Computed values

r2SCAN+rVV10 run on clean W(110) surface, reaction Mo(cht)(CO)3 → C10H7MoO3* + H* (by C-H scission; Mo(cht)(CO)3 = tricarbonyl(cycloheptatriene)molybdenum) at a full inhibitor layer of aniline (bound by aniline → C6H6N* + ½ H2; 2.7 per nm²), less one molecule per cell,, A = 1.48 nm² per cell finished: transition-state C–H distance (reacting atoms) = 1.60 Å, transition-state H–W distance (reacting atoms) = 1.92 Å, transition-state C–W distance (reacting atoms) = 2.19 Å